* amorphous SiO2 film surface with an areal OH density of 4.1/nm², reaction [C2H3O2]* + MoF6 → F* + [C2H3O2]MoF5 at a full inhibitor layer of acetic acid (bound by AcOH + OH* → C2H3O2* + H2O; 3.4 per nm²), in-plane cell area 1.45 nm², pressure of the gas 10 Pa: transition-state theory on rev-vdW-DF2//r2SCAN+rVV10 (remark: not checked against measurements; an unconfirmed saddle; one patch of a glass that a learned potential made; the slab has a lower form; with estimated vibrations) Arrhenius activation energy of the reaction from the adsorbed state at 400 °C 1.36 eV, log10 of the first-order rate constant for reaction of the adsorbed species, in s⁻¹, at 400 °C 3.1, log10 of the back-reaction rate constant in s⁻¹ at 400 °C 0.3, decadic logarithm of the reaction probability per incident molecule at 400 °C -14.2
* clean (110) surface of tungsten, reaction Mo(PhEt)2 → C16H19Mo* + H* (by C-H scission; Mo(PhEt)2 = bis(ethylbenzene)molybdenum) at a full inhibitor layer of pyridine (bound by pyridine → C5H4N* + ½ H2; 4.7 per nm²), less one molecule per cell,, in-plane cell area 1.48 nm², pressure of the gas 10 Pa: transition-state theory on optB88-vdW//r2SCAN+rVV10 (remark: not checked against measurements; a spectator ligand has slipped on or left its metal; other bonds change too; the inhibitors move aside, over an unknown barrier; with estimated vibrations) Arrhenius activation energy of the reaction from the adsorbed state at 250 °C 0.95 eV, log10 of the first-order rate constant for reaction of the adsorbed species, in s⁻¹, at 250 °C 2.5, log10 of the back-reaction rate constant in s⁻¹ at 250 °C 5.6
* amorphous Si3N4, surface groups: 4.3 NH2/nm² + 4.3 NH/nm², reaction Mo(cht)(CO)3 → Mo(cht)(CO)2* + CO (Mo(cht)(CO)3 = tricarbonyl(cycloheptatriene)molybdenum), in-plane cell area 1.16 nm², pressure of the gas 10 Pa: transition-state theory on rev-vdW-DF2//r2SCAN+rVV10 (remark: this method missed its lab check on sticking probabilities; its edge-sharing tetrahedra may be unusually reactive; one patch of a glass that a learned potential made; the slab has a lower form) Arrhenius activation energy of the reaction from the adsorbed state at 250 °C 1.50 eV, log10 of the first-order rate constant for reaction of the adsorbed species, in s⁻¹, at 250 °C -2.3, log10 of the back-reaction rate constant in s⁻¹ at 250 °C 5.3, decadic logarithm of the reaction probability per incident molecule at 250 °C -13.5
* amorphous Al2O3 film surface with an areal OH density of 7.2/nm², reaction O-H* + WCl5 → O-WCl4* + HCl at a full inhibitor layer of bis(dimethylamino)dimethylsilane (bound by SiMe2(NMe2)2 + H* → SiC4H12N* + C2H7N; 1.8 per nm²), less one molecule per cell,, in-plane cell area 1.11 nm², pressure of the gas 10 Pa: transition-state theory on rev-vdW-DF2//r2SCAN+rVV10 (remark: not checked against measurements; one patch of a glass that a learned potential made; the slab has a lower form; with estimated vibrations) Arrhenius activation energy of the reaction from the adsorbed state at 400 °C 0.57 eV, log10 of the first-order rate constant for reaction of the adsorbed species, in s⁻¹, at 400 °C 9.6, log10 of the back-reaction rate constant in s⁻¹ at 400 °C 8.2, decadic logarithm of the reaction probability per incident molecule at 400 °C 0.0
* clean (0001) surface of ruthenium, reaction [C2H2N3]H* + Hf(NMe2)4 → [C2H2N3]Hf(NMe2)3* + HNMe2 (Hf(NMe2)4 = tetrakis(dimethylamido)hafnium) at a full inhibitor layer of 1,2,4-triazole (bound by triazole → C2H3N3*; 3.8 per nm²), less one molecule per cell,, in-plane cell area 1.57 nm², pressure of the gas 10 Pa: transition-state theory on optB88-vdW//r2SCAN+rVV10 (remark: not checked against measurements; from a constrained structure, not a true saddle; the top may be a constrained point on the way into the layer; with estimated vibrations) Arrhenius activation energy of the reaction from the adsorbed state at 250 °C 0.11 eV, log10 of the first-order rate constant for reaction of the adsorbed species, in s⁻¹, at 250 °C 7.9, log10 of the back-reaction rate constant in s⁻¹ at 250 °C 7.3, decadic logarithm of the reaction probability per incident molecule at 250 °C -1.2
* amorphous HfO2 with 6.7 OH per nm², reaction [C2H5O]* + HfI4 → I* + [C2H5O]HfI3 at a full inhibitor layer of ethanol (bound by EtOH + OH* → C2H5O* + H2O; 5.9 per nm²), 1.19 nm² cell, gas at 10 Pa: transition-state theory on rev-vdW-DF2//r2SCAN+rVV10 (remark: not checked against measurements; from a constrained structure, not a true saddle; one patch of a glass that a learned potential made; the products lie above the transition state; with estimated vibrations) Arrhenius activation energy of the reaction from the adsorbed state at 250 °C 0.61 eV, log10 of the first-order rate constant for reaction of the adsorbed species, in s⁻¹, at 250 °C 6.1, decadic logarithm of the reaction probability per incident molecule at 250 °C -6.9